Formula; Symmetry; System; Method; Remark; Result
BiIn₃S₆ (bismuth indium sulfide); P2₁/m; -; PBEsol; -; ΔH_f -0.5 eV/atom
Sc₂HfPd₃Ge₃ (scandium hafnium palladium germanide); Amm2; neutral Ge on the Sc site, 36-atom cell, from the pure elements; PET-OMAD-S (machine-learned potential); -; ΔE_f 2.9 eV
Sn₂Ge₉Si; Cm; -; HISS; -; "calculated widest gap in the density of states around E_F 0.330 eV; calculated HOMO-LUMO energy gap ΔE_HL 0.330 eV"
MoPt4; C2/m; Ni substituting for Pt, 1 in 24; HSE12s; -; DOS within ~0.4 eV of E_F 0.658 states/eV per atom
HfCuGe₂ (hafnium copper germanide); P4/nmm; (100) slab, 3.8 Å film; PBEsol; -; vacuum work function 4.3 eV
HfZrCS; R3m; neutral S interstitial, 28-atom cell, from the pure elements; PBEsol; -; ΔE_f 5.4 eV
delafossite AgInO2; R-3m; Y substituting for Ag, 1 in 16; r2SCAN+D3(BJ); doubtful: it includes the strain energy of another functional's geometry; ΔE_sub -3.6 eV
Sn4SSe7; Cm; sheet, 2 layers; LDA; -; m_h* (harmonic average over directions) 0.323 m₀
HfSnSe₄ (hafnium tin selenide); P2₁/m; two-dimensional crystal, 1 layer; HSEsol; -; valence band maximum below the vacuum level 6.4 eV
MgHg3SeTe3; Pmm2; -; PBEsol; -; ΔH_f -0.4 eV/atom
intermetallic RuCo₆; R3̄; (101̄1) slab, 12.4 Å film; r2SCAN; -; "DOS within ~0.2 eV of E_F 0.775 states/eV per atom; electron spin polarization in an energy window around E_F -61.35 %; maximum atom-resolved spin moment 2.169 Bohr magnetons"
LaNi₂GeSb; P4/nmm; (110) slab, 4.3 Å film; HSE06; -; DOS within ~0.2 eV of E_F 0.416 states/eV per atom
ordered PtSSe₀.₅Te₀.₅; P3m1; neutral S monovacancy (site 4 of 4), 36-atom cell; r2SCAN+D3(BJ); -; "average displacement of first-nearest-neighbor atoms away from the defect site 0.043 Å; largest displacement of a host atom 0.203 Å"
ordered In₀.₅Al₀.₅B₂N₃; P3m1; Pb-on-Al substitution, 1 in 4; LDA; doubtful: it includes the strain energy of another functional's geometry; ΔE_sub 9.1 eV
Ge3Sn3Si2; Cm; -; r2SCAN; -; mean interatomic distance between germanium and its 4 nearest neighbouring atoms 2.587 Å
CuP2; P21/c; (001) surface, 10.3 Å film; MACE-MPA-0 (machine-learned potential); -; surface energy σ 0.9 J/m²
Ca₂RuNiGe₂ (calcium ruthenium nickel germanide); P4̄m2; Co-on-Ru substitution, 1 in 4; AM05; -; "DOS within ~0.4 eV of E_F 0.688 states/eV per atom; electron spin polarization in an energy window around E_F -0.40 %; net spin magnetisation per cell 1.408 Bohr magnetons; maximum atom-resolved spin moment 0.895 Bohr magnetons"
LaAuS2; R-3m; -; PBEsol; -; cell volume per atom 30 A^3/atom
TlOCl; Pmmn; two-dimensional crystal, 1 layer; HSE06+D3; -; electron affinity 6.1 eV
intermetallic HfV₃; Fm3̄m; -; PBEsol; doubtful: the cell and its end members may not have kept one structure; mixing energy relative to V and Hf in the Im3̄m structure 141.9 meV per atom
Pb₄Sn₃S₇ (lead tin sulfide); Imm2; neutral Pb monovacancy (site 3 of 4), 28-atom cell, from the pure elements; HSE06; doubtful: it includes the strain energy of another functional's geometry; ΔE_f 1.2 eV
Ag₂In₂SO₃; Pm; -; PBEsol; doubtful: the cell's symmetry or starting geometry may have kept it from a lower structure; ΔH_f -0.8 eV/atom
Pt2Sn; I4/mmm; (100) surface, 3.9 Å film; PBEsol; -; vacuum work function 4.9 eV
SrMgZn₂Si₂ (strontium magnesium zinc silicide); P3̄m1; (112̄0) slab, 8.4 Å film; PBEsol; -; DOS within ~0.2 eV of E_F 0.151 states/eV per atom
intermetallic MnCoGa₂; I4/mmm; neutral Mn monovacancy, 32-atom cell; r2SCAN; doubtful: it relaxed to a cell whose proportions differ from the given one's by over 8%; "DOS within ~0.4 eV of E_F 0.438 states/eV per atom; electron spin polarization in an energy window around E_F -0.68 %; net spin magnetisation per cell 4.013 Bohr magnetons; maximum atom-resolved spin moment 3.622 Bohr magnetons"
Sc2ZnO4; Fd-3m; -; PBEsol; -; total (electronic + ionic) dielectric constant 17
Ti₃Te (titanium telluride); Pm3̄m; (111) slab, 14.1 Å film; WC; doubtful: it includes the strain energy of another functional's geometry; surface energy σ 1.3 J/m²
4H-Ag; P6₃/mmc; Ir at a substitutional site (site 2 of 2), 1 in 36; HSE06; doubtful: the k-mesh, or the interpolation on it, may be too coarse; DOS within ~0.4 eV of E_F 0.270 states/eV per atom
intermetallic BaAu₂Ga₂; I4/mmm; neutral Ga monovacancy, 25-atom cell; PBEsol; -; DOS within ~0.4 eV of E_F 0.542 states/eV per atom
Nb₈ReN₉ (niobium rhenium nitride); R3m; far pair; HSE06; -; DOS within ~0.4 eV of E_F 0.226 states/eV per atom
intermetallic PdAu₃In₃Sn₃; P3m1; neutral Sn monovacancy (4-fold site), 30-atom cell; r2SCAN; -; "average displacement of first-nearest-neighbor atoms away from the defect site 0.052 Å; largest displacement of a host atom 0.205 Å"
4H-SnS₂; -; As-on-Sn substitution, 1 in 8; r2SCAN; doubtful; "net spin magnetisation per cell 0.125 Bohr magnetons; maximum atom-resolved spin moment 0.016 Bohr magnetons"